{"formula": "gas-phase reaction AsH2Cl → AsH + HCl", "xc": "CCSD(T)//PBE0-D3(BJ)", "remark": "not checked against measurements; the products need a change of spin", "ΔH^‡(298 K), single step [kJ/mol]": 231.2}
{"formula": "orthorhombic Pca2_1 ZrO₂ with Gd and Ti on 12.5% and 6.25% of the cation sites and compensating V_O on 3.12% of the O sites", "case": "zero stress, one Zr₂₆Gd₄Ti₂O₆₂ special quasirandom structure (SQS)", "xc": "r2SCAN+rVV10", "remark": "the polar phase is strongly distorted", "average volume per cation [Å3]": 34.32, "d_polar, anion average, referenced to fluorite sites [Å]": 0.211}
{"formula": "*N(CH₃)₃ + *O → *CH₃N(CH₂)CH₃ + *OH on W(110)", "xc": "r2SCAN+rVV10//rev-vdW-DF2", "remark": "not checked against measurements", "ΔE_rxn (species adsorbed separately) [eV]": 0.35}
{"formula": "amorphous multicomponent oxide with In, Ga and Zn cations in a mole ratio of 4:2:3", "case": "Ga atom (bonded to 4 O at 1.82 to 1.85 Å), no defects, quench #1", "xc": "LAK on r2SCAN geometries", "remark": "such values missed their lab check; a learned potential made the glass", "C_Q (e²qQ/h) of ⁷¹Ga [MHz]": -7.5}
{"formula": "Sr substituting for Hf paired with an O vacancy at the 180° domain wall on (010) in polar orthorhombic (Pca2₁) HfO₂", "case": "tetragonal mode preserved across the wall, polar layers in registry, q = 0, defect pair at (0, 0, 0) and (0.25, -0.25, 0.25) in the nonpolar parent cell, 3-fold coordinated O site, one pair per 53 Å² of wall", "xc": "HSE06 on r2SCAN+rVV10 geometries", "remark": "not checked against measurements; the defect partly reverses its neighbours; the defect changes its form as the wall passes; a layer can be half reversed, so the wall's places are only nominal", "trapping energy of the defect at the domain wall, positive if attractive [eV]": 0.597}
{"formula": "clean W(110) vs. AlN(0001) with 75% of the top-layer Al atoms capped by NH₂ and the other 25% by NH₃", "case": "initial uptake of tetrakis(dimethylamido)hafnium after the inhibitor acetylacetone (enol) (100 Pa; a full layer wherever it stays), 10 Pa precursor partial pressure", "xc": "transition-state theory on r2SCAN+rVV10 (no better than guessing on published processes)", "remark": "this method missed its lab check on sticking probabilities; first steps on ideal surfaces, not a film's selectivity; this approach missed its lab check on selectivity; uptake on W(110) may be too high", "lg of the substrate-to-substrate uptake rate ratio, W(110) divided by AlN, T = 150 °C": -13.1, "lg of the substrate-to-substrate uptake rate ratio, W(110) divided by AlN, T = 250 °C": -11.1, "lg of the substrate-to-substrate uptake rate ratio, W(110) divided by AlN, T = 350 °C": -9.7}
{"formula": "a-InGaZnO₄", "case": "Ga atom (neighbours O at 1.79, 1.80 and 1.90 Å; H at 1.62 Å; nearest metal Zn at 3.00 Å; 1.62 Å from the defect) at an O vacancy holding two H (charge 0; as two H on metals; the missing O was bonded to 2 Ga and 1 Zn; nearest metals Ga at 1.7 Å, Ga at 1.9 Å, Zn at 2.0 Å, Zn at 3.8 Å and In at 3.9 Å)", "xc": "LAK ΔSCF on r2SCAN geometries", "remark": "not checked against measurements; a learned potential made the glass", "Ga 2p binding energy relative to the average for gallium in the defect-free film [eV]": 0.17}
{"formula": "an isolated pair of neutral S and Zr atoms", "case": "lowest electronic state found, relative to the separate atoms", "xc": "scalar-relativistic PBE0", "remark": "not checked against measurements", "E_int at R = 0.2 Å [eV]": 11600.1, "E_int at R = 0.25 Å [eV]": 7098.6, "E_int at R = 0.3 Å [eV]": 4639.6, "E_int at R = 0.35 Å [eV]": 3215.4, "E_int at R = 0.4 Å [eV]": 2319.5, "E_int at R = 0.45 Å [eV]": 1666.6}
{"formula": "GaH₃⁻ formation through loss of neutral CO in DEA to gaseous GaH₃(CO)", "xc": "r2SCAN-D4//ωB97X-D3(BJ)", "remark": "not checked against measurements", "thermochemical reaction threshold ΔE(0 K) [eV]": -0.04}
{"formula": "reaction 1/2 [Al(N(CH3)2)3]2(g) + RuO4(g) + 11/2 H2(g) → RuAl(s) + 3 HN(CH3)2(g) + 4 H2O(g)", "xc": "rev-vdW-DF2", "remark": "this method missed its lab check, putting depositions too far uphill", "ZPE-uncorrected reaction energy (electronic energies only) [eV]": -6.01, "thermodynamic driving force as ΔG of reaction at 200 °C, each gas at 1 bar [eV]": -5.92, "thermodynamic driving force as ΔG of reaction at 300 °C, each gas at 1 bar [eV]": -6.10, "thermodynamic driving force as ΔG of reaction at 400 °C, each gas at 1 bar [eV]": -6.25}
{"formula": "gaseous CoF3", "case": "name: cobalt trifluoride", "xc": "PBE0-D3(BJ)//ωB97X-D3(BJ)", "remark": "not checked against measurements; a ground state's spin is unsure", "adiabatic IP [eV]": 13.04}
{"formula": "free-standing (100) slab of polar orthorhombic (Pca21) HfO₂ with 6 cation layers", "case": "polar c axis, bare surfaces", "xc": "r2SCAN+rVV10", "remark": "not checked against measurements; the k-mesh can miss a band edge", "electron affinity E_vac − E_C (bulk E_C, avg. of both faces) [eV]": 3.05}
{"formula": "uncharged 180° domain wall in an NbOI2-type monolayer of NbOBr2", "case": "at +4% strain along the metal-oxygen chain axis with the other axis held, started within a pair of chains, two walls per 4 cells", "xc": "PBEsol", "remark": "not checked against measurements; the wall may be at a saddle, and functionals differ widely", "wall line energy γ_DW (negative values indicate a preference for stripes) [meV/Å]": 2.58, "wall width (from the steepest gradient between rows) [Å]": 3.0, "ratio of the peak polar displacement between domain walls to that of the monodomain layer": 1}
{"formula": "MnP-type rhodium monosilicide", "case": "(001) single crystal, in-plane transport perpendicular to [010], fully diffuse surface scattering (p = 0)", "xc": "r2SCAN + a Boltzmann size-effect model", "remark": "not checked against measurements; its bulk resistivity comes from a calculation that missed its lab check", "film resistivity ρ at t = 5 nm, T = 295 K [μΩ-cm]": 379, "film resistivity ρ at t = 10 nm, T = 295 K [μΩ-cm]": 308, "film resistivity ρ at t = 20 nm, T = 295 K [μΩ-cm]": 274}
{"formula": "gaseous NI3", "case": "name: nitrogen triiodide", "xc": "ωB97M-V without VV10//ωB97X-D3(BJ)", "permanent dipole moment (PDM) [D]": 0.69}
{"formula": "the reaction Ru(chd)(CO)3* → Ru(CO)3* + chd* on Ru/Si-terminated CsCl-type RuSi(110)", "case": "chd: 1,3-cyclohexadiene", "xc": "RPBE//rev-vdW-DF2", "remark": "the path may rise further; only an estimate, as no saddle converged; the reactant is unbound in this method, so this means little", "activation energy from the adsorbed reactant [eV]": 0.60}
{"formula": "gaseous VCl3(NCO)", "case": "name: trichloro(isocyanato)vanadium", "xc": "ωB97M-V without VV10//ωB97X-D3(BJ)", "remark": "not checked against measurements", "rotationally averaged electronic polarisability in the static limit [Å3]": 15.9}
{"formula": "zircon-type ZrSiO₄", "case": "Zr vacancy, charge +1, spin 1/2, about C1 symmetry, nucleus: O with 1 Si at 1.63 Å and 2 Zr at 2.11 to 2.32 Å, 2.77 Å from the atom with the most spin", "xc": "r2SCAN on HSE06 geometries", "remark": "the state is in doubt; in a test radical the isotropic part was over 25% off the all-electron value", "Fermi contact hyperfine coupling a_iso of ¹⁷O [MHz]": -7.34, "uniaxial hyperfine constant b of the oxygen-17 nucleus (A∥ = a + 2b) [MHz]": -6.66}
{"formula": "the gas-phase dissociative electron attachment e⁻ + Ir(iPr-amd)(CO) → Ir(CO)⁻ + iPr-amd", "case": "iPr-amd: N,N'-diisopropylacetamidinato", "xc": "r2SCAN-D4//ωB97X-D3(BJ)", "remark": "not checked against measurements", "thermochemical reaction threshold ΔE(0 K) [eV]": 2.37}
{"formula": "Hf₀.₅Zr₀.₅O₂:Y,Ta (6.25 and 6.25 cat%, respectively) in the monoclinic P21/c phase", "case": "zero stress, one Hf₁₄Zr₁₄Y₂Ta₂O₆₄ special quasirandom structure (SQS)", "xc": "r2SCAN+rVV10", "Bader charge of Y (average) [e]": 2.24, "Bader charge of Hf (average) [e]": 2.72, "Bader charge of Zr (average) [e]": 2.68, "Bader charge of Ta (average) [e]": 3.04, "Bader charge of O (average) [e]": -1.35}
{"formula": "amorphous multicomponent oxide with In, Ga and Zn cations in a mole ratio of 10:1:1", "case": "In atom (bonded to 6 O; 3.74 Å from the defect) at interstitial H (charge -1; as a hydroxyl; nearest metals Zn at 2.3 Å, Ga at 2.4 Å, In at 2.6 Å, In at 2.6 Å and In at 2.9 Å)", "xc": "r²SCAN", "remark": "such values missed their lab check, which had only other elements; a learned potential made the glass; it may ionize in a larger cell; metals trap two of the electrons, and in HSE06 such forms are almost never as stable as charge +1; includes a lasting rearrangement of the glass; the sign means little, as η is near 1", "quadrupole coupling constant C_Q of ¹¹⁵In [MHz]": 121, "quadrupolar asymmetry": 0.97}
{"formula": "Si2H6 adsorbed on Si(100)-(2×1), with one F on each dimer atom", "case": "coverage 0.85 per nm², reacted: split into SiH4 (unbound) and SiH2F (with F from the surface, on Si), 1 Si-Si and 1 Si-H bonds opened and 1 Si-H bond formed", "xc": "rev-vdW-DF2//r2SCAN+rVV10", "remark": "not checked against measurements; other products may be lower", "adsorption energy with surface reaction, referenced to the gas-phase molecule (exothermic negative) [eV]": -0.74}
{"formula": "antiperovskite InSc₃N", "case": "DFT-r2SCAN optimised crystal structure", "xc": "r2SCAN + SOC + Boltzmann transport with a constant mean free path", "remark": "the same calculation in r2SCAN missed its lab check", "ordinary R_H at 295 K (low-field limit, negative if electron-like) [×10⁻¹⁰ m³/C]": -3.95}
{"formula": "amorphous Ta₂O₅ film surface with an areal OH density of 4.7/nm²", "case": "reaction O-H* + MoO2Cl2 → O-MoO2Cl* + HCl at a full inhibitor layer of (dimethylamino)trimethylsilane (bound by SiMe3(NMe2) + H* → SiC3H9* + C2H7N; 3.9 per nm²), A = 1.27 nm² per cell", "xc": "HSE06-D3(BJ)//r2SCAN+rVV10", "remark": "not checked against measurements; one patch of a glass that a learned potential made; the slab has a lower form", "overall reaction energy, separated reactants to separated products [eV]": 1.03}
{"formula": "cubic platinum (Pt)", "sg": "#225", "case": "Ca_Pt at the unstable stacking fault along the 1/6[11-2] slip path on (111)", "xc": "r²SCAN", "remark": "not checked against measurements", "E_seg at the site nearest the fault plane, negative for binding [eV]": -0.220, "Δγ per 1% of sites (dilute random solution estimate) [mJ/m²]": -16.0}
{"formula": "an isolated pair of neutral Rb and Ag atoms", "case": "lowest electronic state found, relative to the separate atoms", "xc": "scalar-relativistic PBE0", "remark": "not checked against measurements", "E_int at R = 1.3 Å [eV]": 53.56, "E_int at R = 1.4 Å [eV]": 35.44, "E_int at R = 1.5 Å [eV]": 23.50, "E_int at R = 1.6 Å [eV]": 15.58, "E_int at R = 1.8 Å [eV]": 6.734, "E_int at R = 2 Å [eV]": 2.655}
{"formula": "hydrogen-occupied oxygen vacancy (one H) in a-In-Ga-Zn-O, metal atomic ratio In:Ga:Zn = 4:1:1", "xc": "HSE06 (relaxed in HSE06)", "remark": "a learned potential made the glass; not checked against measurements; the RPA puts such levels lower in energy; leaves out sites that trap nothing; some of its traps are shallow in r2SCAN, and may ionise in a larger cell", "site-to-site variation (standard deviation) of the +1/-1 defect level [eV]": 0.29, "transition energy E(+1/-1), standard deviation over sites, after any downhill jump in each charge state [eV]": 0.32}
{"formula": "SiO₂ on 4H-SiC(0001) and (000-1)", "case": "O atom (bonded to 2 Si at 1.60 to 1.61 Å with an angle of 144°; 5.6 Å into the amorphous SiO2 from the interface at the Si face (0001) of 4H-SiC) in a stack", "xc": "r2SCAN ΔSCF on HSE06 geometries", "remark": "atoms' shifts narrowly missed their lab check; one small model of the interface", "O 1s chemical shift from the average binding energy in the bulk-like region of the amorphous SiO₂ [eV]": 0.01}
{"formula": "gas-phase reaction HfCl2(OiPr)2 → HfCl2(OiPr) + OiPr", "xc": "a collision-limit estimate on ωB97M-V//PBE0-D3(BJ)", "remark": "not checked against measurements", "upper limit of log10 k∞ (k∞ in s⁻¹) at 200 °C": -36.8, "upper limit of log10 k∞ (k∞ in s⁻¹) at 300 °C": -26.9, "upper limit of log10 k∞ (k∞ in s⁻¹) at 400 °C": -19.9}
{"formula": "Hf2Zn", "sg": "I4/mmm", "case": "r2SCAN structure", "xc": "r²SCAN", "mean Fermi velocity v_F [×10⁵ m/s]": 4.84}
{"formula": "N on O's site in amorphous In-Ga-Zn oxide (In:Ga:Zn = 1:4:1)", "case": "at an O site originally bonded to Ga at 1.83 Å, Ga at 1.87 Å, Ga at 1.97 Å, Fermi level at the conduction band minimum, against ½N2 and ½O2", "xc": "r²SCAN", "remark": "a learned potential made the glass; not checked against measurements, and a related check on crystals missed; a single hole may be bound too weakly; one site in one model", "formation energy of the defect in the 0 charge state [eV]": 4.76}
{"formula": "tetragonal Al₃Os₂", "sg": "#139", "case": "DFT-r2SCAN optimised crystal structure", "xc": "r2SCAN + SOC", "mean Fermi velocity v_F [×10⁵ m/s]": 5.01}